Simulation summary

r2SCAN gives the (100) face of copper mercury indium sulfide Cu₂HgIn₂S₅ in Cm, monoclinic (top layer HgS, then In) a vacuum work function of 3.91 eV.
r2SCAN gives the (001) surface of Pd5InP in P4/mmm (ending in PdIn over 2 Pd) a vacuum work function of 4.42 eV.
r2SCAN predicts that the (112̄1) face of yttrium ruthenium silicide YRu₃Si₂ in P6/mmm, hexagonal (top layer Ru, then YRu₂Si₂) has a vacuum work function of 4.48 eV.
r2SCAN gives the (100) face of Mg-Ta-Co-Ir compound MgTaCoIr in F4̄3m, cubic (top layer CoIr, then MgTa) a vacuum work function of 4.40 eV.
r2SCAN predicts that the (101) face of strontium bismuth nickel oxide Sr₅BiNi₂O₁₀ in I4/mmm, tetragonal (top layer Ni, then SrO) has a vacuum work function of 3.46 eV.
r2SCAN predicts that the (100) face of Ta-W compound TaW₇ in Im3̄m, cubic (top layer half a plane of W, then TaW₃) has a vacuum work function of 3.72 eV.
r2SCAN predicts that the (101̄0) face of titanium zinc nitride Ti₂ZnN in P6₃/mmc, hexagonal (top layer 2 N, then Ti₂Zn) has a vacuum work function of 4.73 eV.
r2SCAN predicts that the (111) face of Y-Cu-Au compound YCu₄Au in F4̄3m, cubic (top layer 3 Cu, then Y) has a vacuum work function of 4.72 eV.
r2SCAN+rVV10 gives the (011) face of copper tin telluride Cu₂SnTe₃ in Imm2, orthorhombic (top layer half a plane of Cu, then Te) a vacuum work function of 4.34 eV.
r2SCAN gives the (100) surface of SrMg2Ir in Cmcm (ending in SrMg2Ir over SrMg2Ir) a vacuum work function of 3.19 eV.
r2SCAN predicts that the (100) face of scandium hafnium silicide Sc₃Hf₂Si₄ in P4₁2₁2, tetragonal (top layer Si, then half a plane of Sc₂Hf₂ and ScHfSi) has a vacuum work function of 3.93 eV.
r2SCAN gives the (001) surface of Sr5Ag2Zn in I4/mcm (ending in Zn over 2 Sr) a vacuum work function of 3.18 eV.
r2SCAN gives the (100) face of Pu2C3-type Y₂C₃ (top layer 4 C, then Y₂C) a vacuum work function of 3.66 eV.
r2SCAN gives the (0001) face of NiAs-type IrSn (top layer half a plane of Ir, then Sn) a vacuum work function of 3.77 eV.
r2SCAN+rVV10 gives the (100) face of BaAg₂VSe₃S in P1, triclinic (top layer Se, then Ag) a vacuum work function of 5.25 eV.
r2SCAN gives the (100) face of Y₄GeSi₃ in Pmm2, orthorhombic (top layer Y₂GeSi, then Y₂Si₂) a vacuum work function of 3.17 eV.
r2SCAN gives the (101̄0) face of Zr-Cu-Bi compound Zr₆CuBi₂ in P6̄2m, hexagonal (top layer Zr, then Bi) a vacuum work function of 3.79 eV.
r2SCAN gives the (0001) face of Sc-Ru compound ScRu₂ in P6₃/mmc, hexagonal (top layer Ru, then Sc) a vacuum work function of 3.16 eV.
r2SCAN predicts that the (100) face of high-temperature Ru₂Ge₃ (top layer Ge, then Ge and 2 Ru) has a vacuum work function of 4.79 eV.
r2SCAN gives the (001) face of Tb-Co-Ga compound Tb₂CoGa₈ in P4/mmm, tetragonal (top layer 2 Ga, then TbGa) a vacuum work function of 4.56 eV.
r2SCAN predicts that the (011) face of strontium titanium oxide Sr₄Ti₄O₁₁ in Amm2, orthorhombic (top layer half a plane of O, then Sr₂Ti₂O₂) has a vacuum work function of 3.32 eV.
r2SCAN gives the (0001) face of Ca-Hg compound CaHg₂ in P6/mmm, hexagonal (top layer Ca, then 2 Hg) a vacuum work function of 2.39 eV.
r2SCAN gives the (001) face of La-Pt-Ga-Al compound LaPtGa₂Al in Imm2, orthorhombic (top layer Pt, then GaAl) a vacuum work function of 4.80 eV.
r2SCAN predicts that the (111) face of pyrochlore Lu₂V₂O₇ in Fd3̄m, cubic (top layer 3 O, then O) has a vacuum work function of 5.58 eV.
r2SCAN gives the (112̄0) face of Sc-Al compound Sc₂Al in P6₃/mmc, hexagonal (top layer Sc₂Al, then Sc₂Al) a vacuum work function of 3.72 eV.
r2SCAN gives the (001) face of scandium nickel silicide Sc₃Ni₂Si₄ in Pnma, orthorhombic (top layer Si, then Ni (out of NiSi) and NiSi) a vacuum work function of 4.59 eV.
r2SCAN predicts that the (110) face of cubic Nb₃Sn (top layer Sn, then Nb) has a vacuum work function of 4.59 eV.
r2SCAN gives the (001) face of Eu-Au-In compound EuAuIn₂ in Cmcm, orthorhombic (top layer In, then EuAu) a vacuum work function of 3.93 eV.
r2SCAN+rVV10 gives the (20-1) surface of Sn2TeSe3 in Pm (ending in Se over Te) a vacuum work function of 5.28 eV.
r2SCAN gives the (001) face of magnesium platinum germanide MgPt₅Ge in P4/mmm, tetragonal (top layer half a plane of Ge, then 2 Pt) a vacuum work function of 5.03 eV.
r2SCAN gives the (211) face of A-site-ordered perovskite SrCu₃Fe₄O₁₂ (top layer O, then SrFe (out of SrCuFe₂), O, O and O) a vacuum work function of 4.59 eV.
r2SCAN gives the (110) face of Dy-Mg compound DyMg in Pm3̄m, cubic (top layer DyMg, then DyMg) a vacuum work function of 3.66 eV.